Relaxed structures from a DFT study of these cases:
- Ti on Si's site with added H near the interface of HfO2/SiO2 on Si0.75Ge0.25(001) strained to Si
- Ti on Si's site near the interface of HfO2/SiO2 on Si0.75Ge0.25(001) strained to Si

They can include metastable forms and reference structures, such as a clean host or a free molecule. Learned potentials proposed many of the starting structures, and made any amorphous part.

A periodic cell (Ge22H4Hf33O130Si99Ti), relaxed in r2SCAN:
289
Lattice="10.8885 0 0 0 10.8885 0 1.0626 -0.3853 38.1647" pbc="T T T"
O 2.807 2.798 0.076
O 8.275 8.169 0.121
Si 4.019 3.889 0.218
Si 9.447 9.297 0.193
Si 1.566 1.773 0.325
Si 1.969 7.083 0.291
Si 4.039 9.417 0.274
Si 7.178 7.005 0.395
Si 7.473 1.829 0.482
Si 9.113 3.6 0.48
Ge 2.803 0.087 1.539
Si 0.21 8.165 1.493
Si 8.482 0.08 1.63
Si 5.644 2.803 1.601
Si 3.04 5.533 1.635
Ge 5.556 8.205 1.622
Ge 8.276 5.418 1.73
Ge 10.923 2.78 1.759
Si 4.259 1.414 2.939
Ge 1.52 4.242 2.991
Si 9.773 6.824 2.961
Si 1.485 9.555 2.957
Ge 6.98 9.648 2.962
Si 6.88 4.122 3.124
Si 4.301 6.836 3.105
Si 9.727 1.325 3.171
Ge 8.361 8.195 4.344
Si 5.579 0.084 4.371
Si 8.306 2.748 4.423
Ge 2.885 2.767 4.362
Si 0.165 5.538 4.431
Si 2.872 8.235 4.357
Si 0.221 -0.018 4.457
Si 5.615 5.501 4.505
Si 1.53 6.89 5.748
Si 1.518 1.409 5.804
Si 6.95 1.397 5.761
Si 4.229 4.129 5.779
Si 9.681 4.144 5.775
Si 6.998 6.865 5.813
Si 9.713 9.546 5.768
Si 4.231 9.598 5.752
Ge 8.367 0.052 7.141
Ge 2.89 5.53 7.147
Si 5.602 8.243 7.132
Si 2.875 0.062 7.161
Ge 5.599 2.766 7.153
Si 11.002 2.754 7.166
Si 8.355 5.516 7.174
Ge 11.025 8.166 7.177
Si 4.248 1.368 8.53
Si 1.452 4.183 8.48
Si 4.28 6.891 8.536
Si 7.014 9.536 8.506
Si 9.626 1.467 8.613
Ge 7.008 4.136 8.568
Si 9.674 6.835 8.618
Ge 1.487 9.601 8.57
Si 2.852 2.852 9.797
Si 5.793 0.054 9.899
Si 10.965 0.058 9.948
Si 5.605 5.526 9.89
Si 11.018 5.442 9.965
Ge 2.9 8.211 9.97
Si 8.315 8.231 9.988
Ge 8.038 2.553 10.112
Si 1.569 1.413 11.143
Si 9.612 4.02 11.216
Si 4.425 9.56 11.232
Ti 4.631 1.654 11.284
Si 4.302 4.159 11.273
Si 1.47 6.843 11.32
Si 6.974 6.807 11.315
Si 9.511 9.721 11.43
Ge 11.048 2.664 12.546
Ge 2.994 0.061 12.59
Ge 8.355 5.41 12.686
Si 2.936 5.525 12.65
Si 10.983 8.248 12.664
Ge 5.693 8.19 12.773
Si 6.511 1.958 12.878
Si 8.184 0.147 13.105
Ge 1.624 4.016 13.883
Si 1.659 9.503 13.889
Si 4.549 1.257 14.142
Si 7.124 3.897 14.145
Si 9.783 6.787 14.075
Si 9.892 1.314 14.169
Si 4.266 6.806 14.154
Ge 7.039 9.418 14.487
Si 2.803 2.462 15.198
Si 0.674 0.15 15.323
Si 11.043 5.212 15.265
Si 8.885 2.988 15.419
Si 5.87 5.567 15.392
Si 3.255 8.614 15.374
Si 5.018 10.248 15.482
Si 8.266 7.675 15.642
O 1.799 1.272 15.706
O 7.132 6.516 15.826
O 9.968 4.128 15.928
H 0.931 5.889 16.328
O 3.13 3.274 16.566
O 8.305 2.181 16.721
O 11.266 10.248 16.733
O 5.146 5.29 16.833
O 2.437 8.52 16.828
H 5.16 -0.156 16.887
O 8.872 7.944 17.149
Si 1.298 9.306 17.703
Si 2.657 3.314 18.113
O 6.568 3.531 18.076
Si 7.94 2.685 18.211
O 10.112 5.859 18.197
O 1.142 3.926 18.253
Si 5.369 4.596 18.269
Si 9.794 7.433 18.39
O 11.191 8.245 18.404
O 2.724 1.822 18.706
O 9.304 3.418 18.739
O 3.895 4.132 18.8
Si 10.585 4.443 18.845
O 2.025 10.183 18.854
O 7.487 1.462 19.14
O 5.966 5.558 19.433
Si 2.113 0.695 19.675
O 9.008 7.674 19.815
O 0.609 1.216 20.034
O 6.698 10.03 20.145
Si 7.569 0.5 20.421
O 10.812 4.706 20.415
O 9.166 0.21 20.597
Si 6.409 5.166 20.947
O 2.973 0.536 21.029
Si 10.429 0.991 21.203
O 7.857 4.511 21.217
Si 9.213 7.952 21.403
Hf 6.018 8.767 21.477
O 5.308 4.133 21.584
O 6.404 6.632 21.662
O 10.381 8.921 21.75
O 7.114 1.164 21.813
O 3.269 5.724 21.818
O 10.059 2.378 22.042
Hf 9.74 4.428 21.983
O 4.164 8.197 22.034
O 7.875 8.536 22.229
O 2.877 3.106 22.314
Si 3.911 4.332 22.342
O 9.347 6.544 22.258
O 1.566 7.664 22.306
O 11.085 0.248 22.489
Si 3.03 7.152 22.524
O 5.408 10.246 22.737
Hf 3.17 1.003 22.942
O 11.304 4.776 23.308
Hf 0.713 9.201 23.282
O 2.604 9.922 23.446
Hf 7.595 6.601 23.494
Hf 6.598 0.815 23.697
O 4.924 1.926 23.737
O 1.612 1.787 23.889
O 3.857 4.565 24.002
O 6.482 4.975 23.977
Hf 10.455 1.511 24.105
O 8.873 4.828 24.11
O 8.428 1.954 24.162
O 3.36 7.175 24.201
O 5.891 7.584 24.193
Hf 1.863 3.799 24.331
Hf 4.452 9.163 24.285
O 11.474 7.798 24.816
Hf 10.44 6.002 24.888
O 8.739 7.422 24.946
O 10.646 10.576 24.886
Hf 5.049 5.892 25.14
O 6.23 10.116 25.054
O 3.728 0.31 25.212
Hf 7.517 3.575 25.169
O 11.013 3.038 25.412
O 1.39 5.45 25.623
O 6.596 1.641 25.703
Hf 4.553 2.171 25.873
O 2.73 2.983 26.058
O 5.598 3.982 26.088
Hf 2.164 7.288 26.168
O 3.722 8.745 26.185
O 6.704 6.248 26.478
O 3.768 5.994 26.664
O 8.61 9.743 26.678
O 9.8 5.969 26.764
Hf 6.828 -0.269 26.918
Hf 8.305 7.56 26.939
Hf 10.528 10.396 26.943
O 1.462 0.749 27.003
O 1.287 9.094 27.022
O 8.004 3.733 27.063
Hf 3.026 10.448 27.056
O 9.929 1.427 27.192
Hf 0.944 2.688 27.313
O 4.696 0.868 27.507
O 6.498 8.793 27.715
Hf 6.515 4.892 28.046
O 1.95 6.878 28.225
O 9.98 7.92 28.173
O 7.269 1.109 28.351
O 10.396 3.889 28.357
Hf 8.881 2.472 28.534
O 2.244 3.765 28.475
O 4.907 3.65 28.611
Hf 3.385 5.444 28.65
O 8.029 6.149 28.7
Hf 9.962 5.831 28.905
O 5.228 6.366 29.004
O 2.775 9.698 29.019
O 10.622 10.309 29.027
Hf 0.838 8.489 29.131
Hf 5.597 1.859 29.359
O 0.922 1.842 29.5
Hf 5.761 8.308 29.543
O 7.299 3.447 29.557
O 5.408 10.467 29.817
O 3.726 1.489 30.05
O 11.071 6.917 30.269
O 9.278 1.861 30.43
Hf 2.35 2.947 30.357
O 2.899 5.093 30.535
O 7.378 8.187 30.519
Hf 10.895 0.467 30.739
Hf 3.603 10.344 30.674
O 9.532 4.651 30.883
O 4.397 8.452 31.043
O 0.919 9.343 31.04
O 5.844 2.49 31.392
Hf 7.923 3.227 31.547
O 1.941 0.841 31.754
O 1.045 3.671 31.806
Si 10.567 4.489 32.105
Si 7.703 8.385 32.089
O 3.49 3.362 32.225
O 7.063 4.913 32.219
Hf 11.156 7.852 32.294
O 9.873 0.073 32.431
O 2.383 7.197 32.412
O 9.163 7.821 32.354
O 7.455 9.932 32.465
Hf 2.504 5.168 32.612
Si 4.824 2.586 32.666
O 7.797 1.687 32.777
O 11.224 5.797 32.775
O 6.488 7.573 32.901
O 3.205 9.823 32.853
O 4.255 1.103 33.041
Si 8.399 0.228 33.074
Si 2.741 0.462 33.143
O 4.71 5.926 33.088
Hf 4.044 7.936 33.111
O 9.736 3.576 33.201
Si 6.36 5.92 33.234
O 5.427 3.313 33.997
O 11.182 8.715 34.081
O 1.91 0.77 34.457
O 2.422 5.181 34.575
O 7.168 5.823 34.648
O 8.245 0.053 34.699
Si 9.956 3.426 34.864
O 3.401 7.593 34.968
O 11.484 2.876 35.198
O 8.762 2.5 35.401
O 9.619 4.907 35.407
O 9.24 7.462 35.386
O 3.466 2.536 35.472
Si 5.092 2.794 35.524
Si 10.738 8.134 35.512
Si 1.933 1.956 35.575
Si 8.47 6.053 35.605
Si 2.419 6.436 35.593
Si 7.781 1.232 35.702
O 6.169 1.559 35.658
O 11.801 6.971 35.873
O 5.421 3.792 36.774
O 10.79 9.212 36.759
O 1.83 1.273 37.04
O 2.824 5.869 37.066
O 7.853 5.984 37.106
O 8.099 0.775 37.209
H 5.753 9.602 37.23
H 10.675 3.652 37.328
O 3.979 7.939 37.967

A periodic cell (Ge22H4Hf33O130Si99Ti), relaxed in r2SCAN:
289
Lattice="10.8885 0 0 0 10.8885 0 1.0626 -0.3853 38.1647" pbc="T T T"
O 2.86 2.787 0.085
O 8.326 8.156 0.13
Si 4.066 3.887 0.227
Si 9.492 9.292 0.203
Si 1.611 1.771 0.336
Si 2.015 7.082 0.298
Si 4.086 9.412 0.284
Si 7.219 7.002 0.407
Si 7.52 1.824 0.493
Si 9.161 3.594 0.489
Ge 2.848 0.081 1.549
Si 0.263 8.165 1.506
Si 8.536 0.075 1.643
Si 5.7 2.803 1.616
Si 3.087 5.533 1.645
Ge 5.605 8.207 1.636
Ge 8.322 5.414 1.736
Ge 0.085 2.781 1.771
Si 4.314 1.406 2.942
Ge 1.574 4.238 3.005
Si 9.826 6.814 2.964
Si 1.541 9.548 2.98
Ge 7.037 9.641 2.975
Si 6.944 4.117 3.148
Si 4.353 6.835 3.118
Si 9.79 1.318 3.184
Ge 8.419 8.182 4.35
Si 5.638 0.081 4.378
Si 8.382 2.744 4.446
Ge 2.951 2.764 4.365
Si 0.219 5.538 4.442
Si 2.935 8.232 4.385
Si 0.286 -0.014 4.482
Si 5.667 5.497 4.519
Si 1.617 1.4 5.824
Si 6.997 1.409 5.764
Si 4.274 4.133 5.795
Si 9.779 4.121 5.81
Si 1.585 6.879 5.763
Si 7.057 6.854 5.827
Si 9.759 9.545 5.77
Si 4.308 9.599 5.778
Ge 8.387 0.04 7.13
Si 3.001 0.095 7.199
Si 0.278 2.774 7.21
Ge 5.626 2.75 7.163
Ge 2.919 5.505 7.175
Si 8.414 5.483 7.176
Si 5.678 8.239 7.157
Ge 11.084 8.177 7.169
Si 9.758 1.41 8.524
Si 4.322 6.874 8.523
Ge 1.585 9.602 8.537
Si 7.032 9.58 8.547
Si 4.33 1.424 8.648
Si 1.645 4.119 8.643
Ge 6.993 4.155 8.574
Si 9.744 6.803 8.577
Si 11.094 0.075 9.908
Si 5.628 5.562 9.941
Si 8.387 8.213 9.891
Si 5.729 0.049 9.958
Ge 8.336 2.677 9.961
Si 11.092 5.449 9.95
Ge 2.955 8.199 9.951
Si 3.122 2.885 10.08
Si 1.62 1.449 11.166
Si 7.006 6.9 11.248
Si 9.664 4.12 11.262
Si 1.532 6.832 11.306
Si 9.755 9.535 11.269
Si 4.368 9.589 11.275
Si 6.951 1.39 11.475
Si 4.53 4.314 11.605
Ge 11.032 2.675 12.527
Ge 2.993 0.122 12.551
Ge 8.177 5.387 12.638
Si 2.912 5.604 12.721
Ge 5.637 8.195 12.729
Si 11.065 8.173 12.674
Si 8.369 10.713 12.757
Si 6.277 3.999 13.531
Ge 1.526 4.078 13.897
Si 1.617 9.606 13.87
Si 9.774 1.226 13.997
Ti 6.89 1.596 13.96
Si 9.638 6.799 13.975
Si 4.351 1.411 14.063
Si 4.144 6.981 14.198
Ge 6.968 9.465 14.393
Si 2.634 2.493 15.211
Si 10.779 5.174 15.159
Si 0.527 0.169 15.299
Si 8.594 2.852 15.298
Si 5.708 5.649 15.279
Si 3.193 8.798 15.378
Si 4.978 10.458 15.449
O 9.592 4.095 15.644
Si 8.175 7.686 15.584
O 1.534 1.384 15.715
O 7.056 6.505 15.687
H 0.564 5.756 16.335
O 3.058 3.267 16.571
O 8.236 2.068 16.701
O 11.134 10.261 16.708
O 5.104 5.3 16.769
O 2.412 8.652 16.846
H 5.302 -0.08 16.864
O 8.775 7.906 17.105
Si 1.196 9.355 17.686
O 6.534 3.532 17.968
Si 2.609 3.336 18.117
Si 7.886 2.668 18.172
O 1.091 3.953 18.245
Si 5.339 4.604 18.2
O 10.017 5.849 18.209
O 11.116 8.234 18.334
Si 9.713 7.43 18.353
O 2.673 1.853 18.737
O 9.266 3.398 18.653
O 3.87 4.153 18.765
Si 10.525 4.437 18.838
O 1.869 10.235 18.866
O 7.408 1.503 19.16
O 5.959 5.534 19.384
Si 2.032 0.734 19.694
O 8.948 7.706 19.786
O 11.436 1.295 20.07
O 6.645 10.052 20.144
Si 7.514 0.521 20.425
O 10.745 4.671 20.409
O 9.114 0.237 20.578
Si 6.373 5.169 20.914
O 2.902 0.536 21.036
Si 10.363 1.016 21.219
O 7.816 4.509 21.2
Si 9.167 7.964 21.377
Hf 5.974 8.777 21.472
O 5.266 4.149 21.561
O 6.366 6.64 21.626
O 10.343 8.922 21.729
O 7.075 1.173 21.826
O 3.225 5.732 21.812
Hf 9.688 4.434 21.993
O 4.122 8.206 22.029
O 9.99 2.389 22.074
O 9.296 6.552 22.227
O 7.833 8.547 22.215
O 2.847 3.112 22.313
Si 3.876 4.343 22.334
O 1.524 7.671 22.303
O 11.008 0.251 22.496
Si 2.989 7.159 22.521
O 5.361 10.257 22.737
Hf 3.133 1.008 22.944
O 11.27 4.788 23.302
Hf 0.666 9.207 23.275
O 2.557 9.929 23.447
Hf 7.556 6.611 23.477
Hf 6.558 0.817 23.708
O 4.888 1.935 23.744
O 1.569 1.791 23.878
O 3.824 4.578 23.993
O 6.448 4.984 23.967
Hf 10.413 1.513 24.123
O 8.837 4.835 24.101
O 8.387 1.953 24.179
O 3.322 7.183 24.197
O 5.854 7.589 24.176
Hf 1.828 3.804 24.322
Hf 4.41 9.168 24.281
O 11.436 7.803 24.813
Hf 10.407 6.006 24.886
O 8.702 7.421 24.935
O 10.618 10.575 24.894
Hf 5.017 5.898 25.134
O 6.195 10.115 25.056
O 3.694 0.313 25.21
Hf 7.479 3.582 25.167
O 10.984 3.049 25.414
O 1.359 5.456 25.618
O 6.558 1.643 25.712
Hf 4.521 2.174 25.879
O 2.697 2.989 26.049
O 5.565 3.988 26.08
Hf 2.132 7.292 26.163
O 3.693 8.746 26.183
O 6.677 6.249 26.474
O 3.738 5.999 26.659
O 8.581 9.747 26.677
O 9.77 5.974 26.762
Hf 6.795 -0.27 26.921
Hf 8.278 7.563 26.934
Hf 10.5 10.396 26.948
O 1.437 0.753 27.006
O 1.26 9.096 27.023
O 7.976 3.735 27.058
Hf 2.999 10.448 27.059
O 9.907 1.43 27.189
Hf 0.923 2.694 27.313
O 4.67 0.863 27.509
O 6.477 8.788 27.715
Hf 6.492 4.895 28.045
O 1.922 6.879 28.224
O 9.956 7.926 28.17
O 7.249 1.111 28.35
O 10.373 3.894 28.355
Hf 8.859 2.475 28.532
O 2.228 3.768 28.474
O 4.891 3.644 28.606
Hf 3.36 5.452 28.647
O 8.005 6.154 28.7
Hf 9.939 5.836 28.905
O 5.207 6.366 29.002
O 2.753 9.697 29.02
O 10.602 10.313 29.033
Hf 0.816 8.492 29.133
Hf 5.583 1.86 29.363
O 0.911 1.848 29.505
Hf 5.753 8.305 29.549
O 7.286 3.453 29.558
O 5.393 10.461 29.814
O 3.715 1.487 30.055
O 11.049 6.921 30.269
O 9.264 1.863 30.427
Hf 2.344 2.951 30.359
O 2.889 5.094 30.535
O 7.371 8.191 30.527
Hf 10.886 0.472 30.742
Hf 3.588 10.34 30.674
O 9.527 4.65 30.89
O 4.386 8.449 31.043
O 0.911 9.344 31.042
O 5.839 2.489 31.393
Hf 7.917 3.23 31.549
O 1.935 0.841 31.761
O 1.043 3.671 31.81
Si 10.565 4.488 32.11
Si 7.7 8.392 32.096
O 3.492 3.366 32.228
O 7.064 4.916 32.228
Hf 11.154 7.854 32.3
O 9.87 0.081 32.435
O 2.383 7.196 32.417
O 9.162 7.831 32.361
O 7.452 9.94 32.471
Hf 2.503 5.169 32.618
Si 4.823 2.587 32.672
O 7.796 1.694 32.785
O 11.224 5.798 32.776
O 6.488 7.578 32.91
O 3.203 9.824 32.854
O 4.253 1.104 33.043
Si 8.397 0.235 33.081
Si 2.74 0.463 33.148
O 4.715 5.929 33.097
Hf 4.044 7.937 33.117
O 9.744 3.575 33.211
Si 6.365 5.925 33.245
O 5.436 3.309 34.001
O 11.193 8.712 34.087
O 1.922 0.772 34.469
O 2.429 5.183 34.58
O 8.253 0.056 34.706
O 7.18 5.83 34.657
Si 9.971 3.427 34.874
O 3.406 7.596 34.972
O 11.5 2.877 35.207
O 8.78 2.499 35.413
O 9.632 4.907 35.413
O 9.254 7.465 35.394
O 3.483 2.542 35.48
Si 5.111 2.795 35.533
Si 10.753 8.133 35.521
Si 1.952 1.959 35.587
Si 8.484 6.055 35.614
Si 2.431 6.435 35.602
Si 7.799 1.232 35.717
O 6.187 1.56 35.67
O 11.812 6.965 35.882
O 5.449 3.796 36.779
O 10.819 9.212 36.766
O 1.863 1.277 37.054
O 2.847 5.872 37.073
O 7.876 5.987 37.118
O 8.127 0.773 37.222
H 5.801 9.6 37.242
H 10.723 3.646 37.336
O 4.035 7.928 37.969

A periodic cell (Ge22H4Hf33O130Si99Ti, charge -1, net moment 1 μB), relaxed in r2SCAN:
289
Lattice="10.8885 0 0 0 10.8885 0 1.0626 -0.3853 38.1647" pbc="T T T"
O 2.856 2.764 0.053
O 8.325 8.129 0.1
Si 4.06 3.862 0.215
Si 9.487 9.268 0.193
Si 1.611 1.746 0.327
Si 2.014 7.057 0.295
Si 4.089 9.383 0.277
Si 7.219 6.978 0.399
Si 7.522 1.793 0.485
Si 9.162 3.565 0.482
Ge 2.846 0.054 1.535
Si 0.257 8.142 1.486
Si 8.536 0.043 1.635
Si 5.693 2.769 1.585
Si 3.084 5.503 1.634
Ge 5.607 8.179 1.631
Ge 8.321 5.387 1.725
Ge 0.087 2.753 1.764
Si 4.319 1.378 2.922
Si 9.826 6.794 2.949
Ge 1.577 4.208 2.999
Si 1.53 9.521 2.958
Ge 7.045 9.606 2.972
Si 6.928 4.078 3.113
Si 4.351 6.8 3.106
Si 9.791 1.285 3.172
Si 5.638 0.048 4.358
Ge 2.965 2.736 4.35
Si 8.358 2.705 4.408
Si 0.217 5.518 4.421
Ge 8.423 8.147 4.356
Si 2.918 8.198 4.353
Si 5.663 5.45 4.498
Si 0.287 10.841 4.474
Si 9.742 4.101 5.742
Si 4.297 9.555 5.728
Si 1.637 1.367 5.8
Si 6.994 1.371 5.755
Si 4.272 4.106 5.798
Si 7.054 6.789 5.811
Si 1.58 6.857 5.753
Si 9.76 9.52 5.777
Ge 8.374 0.006 7.142
Si 0.248 2.768 7.096
Si 5.636 8.164 7.091
Si 3.03 0.049 7.174
Ge 5.631 2.718 7.159
Si 8.415 5.429 7.178
Ge 2.914 5.489 7.173
Ge 0.199 8.15 7.176
Si 9.805 1.415 8.459
Si 1.55 4.1 8.546
Si 4.334 6.833 8.544
Si 6.983 9.471 8.475
Ge 1.627 9.565 8.523
Si 4.346 1.378 8.638
Ge 6.994 4.099 8.599
Si 9.737 6.769 8.578
Si 11.114 0.058 9.836
Si 5.769 -0.047 9.944
Si 2.969 2.829 9.917
Si 8.331 8.146 9.869
Ge 8.415 2.643 9.981
Si 11.096 5.449 9.96
Si 5.604 5.483 9.975
Ge 2.978 8.187 9.985
Si 9.531 9.746 11.108
Si 7.725 0.606 11.176
Si 1.585 1.42 11.168
Si 9.698 4.13 11.318
Si 6.979 6.849 11.318
Si 1.478 6.895 11.35
Si 4.378 9.585 11.34
Si 4.34 4.094 11.4
Ti 6.027 2.292 12.453
Ge 3.02 0.181 12.596
Ge 11.033 2.659 12.574
Si 10.915 8.375 12.637
Si 2.939 5.545 12.683
Ge 8.289 5.457 12.74
Ge 5.684 8.229 12.813
Si 7.588 0.732 13.588
Ge 1.557 4.08 13.916
Si 1.586 9.647 13.867
Si 9.699 6.923 14.066
Si 4.436 1.354 14.22
Si 9.74 1.416 14.182
Si 6.945 3.988 14.177
Si 4.21 6.877 14.192
Ge 6.885 9.55 14.574
Si 2.672 2.491 15.247
Si 10.966 5.337 15.249
Si 0.525 0.228 15.336
Si 8.786 3.162 15.406
Si 5.856 5.7 15.429
Si 3.118 8.678 15.361
Si 4.831 10.323 15.579
Si 8.198 7.837 15.671
O 1.567 1.404 15.798
O 7.048 6.713 15.924
O 9.872 4.294 15.953
H 0.872 6.004 16.309
O 3.064 3.327 16.597
O 8.232 2.326 16.718
O 11.147 10.276 16.735
O 2.307 8.524 16.825
O 5.139 5.345 16.867
H 4.986 10.647 17.031
O 8.853 8.065 17.175
Si 1.212 9.361 17.692
Si 2.601 3.398 18.133
Si 7.89 2.752 18.224
O 6.48 3.546 18.208
O 10.061 5.948 18.232
O 1.08 3.998 18.273
Si 5.313 4.66 18.299
Si 9.742 7.522 18.414
O 11.131 8.341 18.493
O 2.689 1.922 18.77
O 9.241 3.502 18.773
O 3.825 4.237 18.827
Si 10.527 4.521 18.848
O 1.99 10.264 18.802
O 7.523 1.47 19.122
O 5.919 5.629 19.466
Si 2.07 0.746 19.658
O 8.938 7.729 19.848
O 0.558 1.242 20.033
O 6.674 10.062 20.152
Si 7.545 0.535 20.416
O 10.77 4.768 20.428
O 9.128 0.218 20.659
O 2.919 0.551 21.024
Si 6.378 5.195 20.958
Si 10.403 1.012 21.215
O 7.824 4.542 21.241
Si 9.171 7.982 21.429
Hf 5.998 8.782 21.461
O 5.283 4.153 21.593
O 6.375 6.652 21.699
O 7.062 1.214 21.798
O 3.241 5.744 21.829
O 10.341 8.943 21.794
Hf 9.711 4.452 21.982
O 10.041 2.4 22.059
O 4.151 8.214 22.072
O 2.846 3.126 22.317
Si 3.883 4.349 22.342
O 9.315 6.57 22.282
O 1.547 7.69 22.313
O 7.832 8.562 22.261
O 11.083 0.274 22.495
Si 3.007 7.169 22.538
O 5.393 10.257 22.732
Hf 3.137 1.015 22.924
O 11.28 4.794 23.318
Hf 0.695 9.223 23.295
Hf 7.565 6.611 23.512
O 2.59 9.942 23.456
Hf 6.574 0.832 23.68
O 4.892 1.93 23.736
O 1.598 1.801 23.902
O 3.836 4.575 24.006
O 6.459 4.976 23.99
Hf 10.438 1.528 24.108
O 8.85 4.843 24.13
O 8.409 1.961 24.164
O 3.333 7.181 24.215
O 5.867 7.584 24.234
Hf 1.843 3.813 24.332
Hf 4.439 9.171 24.284
O 11.457 7.814 24.827
Hf 10.421 6.018 24.89
O 10.631 10.59 24.892
O 8.722 7.436 24.961
O 6.223 10.125 25.044
O 3.719 0.31 25.23
Hf 7.5 3.582 25.175
Hf 5.028 5.892 25.151
O 10.997 3.048 25.42
O 1.371 5.461 25.63
O 6.574 1.649 25.697
Hf 4.533 2.172 25.869
O 2.714 2.995 26.062
O 5.581 3.984 26.104
Hf 2.15 7.297 26.17
O 3.71 8.749 26.192
O 6.696 6.245 26.49
O 3.75 5.998 26.673
O 8.602 9.75 26.685
O 9.786 5.975 26.771
Hf 6.818 -0.263 26.906
Hf 8.292 7.563 26.947
Hf 10.521 10.401 26.945
O 1.455 0.754 27.01
O 1.276 9.1 27.031
O 7.992 3.733 27.069
Hf 3.021 10.452 27.065
O 9.923 1.431 27.195
Hf 0.938 2.694 27.313
O 4.689 0.876 27.514
O 6.486 8.8 27.712
Hf 6.506 4.891 28.055
O 1.941 6.884 28.233
O 9.967 7.923 28.184
O 7.263 1.112 28.345
O 10.388 3.89 28.359
Hf 8.875 2.473 28.535
O 2.235 3.772 28.479
O 4.898 3.656 28.631
Hf 3.376 5.451 28.656
O 8.02 6.146 28.713
Hf 9.953 5.831 28.908
O 5.22 6.372 29.008
O 2.769 9.697 29.029
O 10.616 10.313 29.031
Hf 0.829 8.489 29.136
Hf 5.594 1.858 29.359
O 0.922 1.845 29.506
Hf 5.76 8.31 29.543
O 7.296 3.444 29.562
O 5.408 10.466 29.82
O 3.724 1.485 30.052
O 11.067 6.911 30.271
O 9.275 1.857 30.43
Hf 2.355 2.947 30.356
O 2.898 5.09 30.541
O 7.378 8.184 30.517
Hf 10.896 0.467 30.741
Hf 3.604 10.342 30.68
O 9.535 4.642 30.89
O 4.4 8.449 31.044
O 0.913 9.337 31.044
O 5.847 2.479 31.392
Hf 7.925 3.219 31.551
O 1.943 0.83 31.757
O 1.05 3.66 31.81
Si 10.571 4.477 32.109
Si 7.707 8.38 32.087
O 3.498 3.355 32.227
O 7.067 4.907 32.217
Hf 11.16 7.842 32.297
O 9.876 0.07 32.431
O 2.388 7.186 32.413
O 9.167 7.816 32.351
O 7.459 9.927 32.46
Hf 2.507 5.157 32.618
Si 4.829 2.574 32.667
O 7.799 1.679 32.779
O 11.229 5.786 32.777
O 6.495 7.566 32.902
O 3.205 9.811 32.855
O 4.258 1.088 33.031
Si 8.402 0.221 33.075
Si 2.743 0.45 33.146
O 4.72 5.918 33.091
Hf 4.049 7.925 33.115
O 9.745 3.561 33.205
Si 6.37 5.913 33.237
O 5.443 3.292 33.995
O 11.192 8.703 34.08
O 1.92 0.757 34.461
O 2.437 5.168 34.577
O 7.183 5.814 34.647
O 8.254 0.036 34.696
Si 9.973 3.41 34.87
O 3.41 7.582 34.967
O 11.504 2.863 35.193
O 8.782 2.478 35.401
O 9.632 4.89 35.405
O 9.255 7.447 35.377
O 3.485 2.522 35.461
Si 5.113 2.777 35.527
Si 10.752 8.119 35.513
Si 1.953 1.942 35.581
Si 8.485 6.039 35.608
Si 2.434 6.421 35.6
Si 7.802 1.211 35.711
O 6.19 1.541 35.662
O 11.813 6.95 35.864
O 5.448 3.781 36.765
O 10.817 9.197 36.753
O 1.86 1.257 37.041
O 2.844 5.851 37.065
O 7.871 5.968 37.106
O 8.139 0.743 37.207
H 5.804 9.567 37.231
H 10.72 3.606 37.324
O 4.041 7.897 37.956
